| formula | space group | case | experiment | method | remark | result |
|---|---|---|---|---|---|---|
| HfCrN2 | P4/mmm | - | - | PET-OMat-S (machine-learned potential) | - | formation energy -1.12 eV/atom |
| rock-salt CaS | Fm-3m | +2.4% biaxial strain in the (111) plane | unstrained CaS (NaCl type, Fm-3m): a = 5.68 Å (298 K); unstrained CaS (cubic, Fm-3m): density = 2.6 g/cm³ | DFT (PBE) | - | lattice constant a 5.771 Å; density 2.495 g/cm³; mean distance to the nearest neighbour 2.886 Å; shortest distance from S to its first shell of neighbours 2.886 Å; longest distance from S to its first shell of neighbours 2.886 Å; strain normal to the (111) plane -1.642 % |
| B2AlN3 | Imm2 | - | - | DFT (PBEsol) | - | density 3.461 g/cm³; mean distance to the nearest neighbour 1.614 Å; lattice constant a 2.716 Å; lattice constant b 8.175 Å; lattice constant c 3.916 Å; mean distance from the N site to its first shell of neighbours 1.602 Å |
| NbWCN | P3m1 | -1.2% biaxial strain in the (0001) plane | - | DFT (PBE) | - | volume 10.7 Å³/atom |
| Ge2 S1 Se1 | Pmn2_1, No. 31 | +2.4% (010) biaxial strain | - | TASK | doubtful | hole mass (harmonic mean over directions) 1.112 m_e |
| In1 Se1 | P6_3/mmc, No. 194 | wurtzite input cell | - | DFT (LDA) | doubtful: it includes the strain energy of another functional's geometry | energy relative to the P63/mmc structure 150.2 meV/atom |
| Hf1 O8 Zr3 | Amm2, No. 38 | - | - | DFT (r2SCAN) | - | computed smallest direct gap 4.776 eV |
| Ga4 S1 Se3 | P3m1, No. 156 | - | - | PBEsol+D3(BJ) | - | lowest optical phonon at the zone centre (negative if imaginary) 25.90 cm⁻¹ |
| Hf2 La1 Na1 O6 | Fm-3m, No. 225 | - | - | DFT (r2SCAN) | - | density 7.463 g/cm³; mean distance to the nearest neighbour 2.214 Å; mean distance from the Hf site to its 6 nearest neighbours 2.045 Å |
| Hf1 Pt1 Se4 | P2/m, No. 10 | -3.6% (100) biaxial strain, out-of-plane dimension fixed | - | PBE+D3(BJ) | - | computed band gap 0.00 eV |
| Au1 H4 In1 | Cmmm, No. 65 | - | - | revPBE | - | computed band gap 0.00 eV |
| L12-ordered Fe3Au | - | - | - | DFT (LDA) | - | elastic constant C44 132.1 GPa; largest spin moment on one atom 2.367 μB; Poisson's ratio (Hill average) 0.286; longitudinal speed of sound in a polycrystal 4.773 km/s; transverse speed of sound in a polycrystal 2.611 km/s; elastic Debye temperature 375.9 K |